The intrinsic-type stacking fault on the (111) plane of SiC [F4̄3m, No. 216] was studied in HSE06 on r2SCAN geometries, where its fault energy per unit area equals 7.5 mJ/m².